Calculated properties

Formula	Symmetry	Case	Method	Remark	Result
NaScTi₂O₆	I4̄2m	-	BLYP	doubtful: it includes the strain energy of another functional's geometry	E_form -3.13 eV per atom
YAlSc₈Ga₂N₁₂	C2/m	-	PBEsol	doubtful: the gap is so narrow that the bands may be inverted	reciprocal of the direction-averaged inverse hole effective mass 0.329 mₑ
TaSTe	P-6m2	-	PBE+D3(BJ)	-	atomic volume 21.5 Å³ per atom
Ca2NH	P-3m1	-	PBE	-	bulk modulus B_0 48 GPa
NaLiTaNbO₆	R3	+2.4% strain applied along the [0001] axis	PBE	-	avg. transverse strain ε_T -0.072 %
HfZrO₄	P4̄m2	at 4 GPa	CHGNet 0.3.0 (machine-learned potential)	-	atomic volume 11.2 Å³ per atom
LiMo3S6	P-3m1	-	LDA	doubtful: it includes the strain energy of another functional's geometry	E_form -0.90 eV per atom
Mo₂S₃Te	-	freestanding sheet, strained -3% along both in-plane axes	r2SCAN	doubtful	electron effective mass m* 0.86 mₑ